Calculated properties

Crystal, Symmetry, experiment, Functional, Remark, Result
ordered CaIn2.5Ga0.5, "I4/mmm, #139", -, r²SCAN, "metallic, and in good metals electrons carry most of the heat", bulk-to-shear modulus ratio 1.62; longitudinal elastic wave velocity (vl) 3.59 km s⁻¹; transverse sound velocity 2.09 km s⁻¹; mean sound velocity vm 2.32 km s⁻¹; θD 237 K; minimum lattice thermal conductivity κ_min 0.51 W/(m·K)
Sr2ScPd4Sn3, "P-4m2, #115", -, r²SCAN, -, Fermi-level DOS including spin-orbit effects 0.46 per eV per atom
LiMgIrH6, "P-43m, #215", -, r²SCAN, -, non-SOC r2SCAN band gap 3.95 eV
alpha-PbF2, "Pnma, #62", "PbF2 (CaF2 type, Fm-3m): band gap 5.0 eV (approximate)", HSE, -, calculated electronic band gap 5.57 eV
DyNiGe, "Pnma, #62", -, r²SCAN, -, unscreened Drude plasma energy 3.56 eV; smallest principal value of unscreened ħω_p 3.15 eV; ħω of the lowest plasmon 16.05 eV; solar absorptance of an opaque sample 51 %; daylight transmission at 10 nm thickness 33 %; hyperbolic bandwidth 0.00 eV
6H-LiBa3Ir2O9, -, -, r²SCAN, -, valence-band hole effective mass within the ab plane 4.9 m_e; effective hole mass along the crystallographic c axis 29 m_e
LiCuCdF6, "P-31c, #163", -, r²SCAN, -, n(Cu 3d) per atom summed over filled states 8.7; occupied Cu 3d band centre relative to the VBM -3.17 eV; n(Cd 4d) per atom summed over filled states 9.9; occupied Cd 4d band centre relative to the VBM -4.77 eV; n(F 2p) per atom summed over filled states 5.7; occupied F 2p band centre relative to the VBM -2.04 eV
Cm3Si2S8I, "C2/c, #15", -, r²SCAN, -, formation enthalpy -1.59 eV atom⁻¹